monoclinic ZrO2 (P21/c), N on O's site next to interstitial F, charge -1, spin 1/2, on the O site with 3 Zr at a mean 2.09 Å, about C1 symmetry, nucleus: Zr with 6 O at 2.07 to 2.35 Å, 1 N at 2.13 Å and 1 F at 2.54 Å, 2.13 Å from the atom with the most spin | PBEsol on HSE06 geometries (remark: this charge is never the stable one) | e²qQ/h (⁹¹Zr) -48.6 MHz | ∫(ρ↑ − ρ↓) dV over the atom's Voronoi cell -0.001 electrons